Simulation summary

[r2SCAN] LiSCN (Pnma), (011) surface, ending in S over Li, from the bulk band edges: electron affinity (EA) = 2.11 eV
[r2SCAN+rVV10] cesium thiocyanate (Pnma, No. 62), (100) surface plane, outermost layer S, subsurface C (out of CsC), N, Cs (out of CsC) and S, from the bulk band edges: electron affinity (EA) = 2.53 eV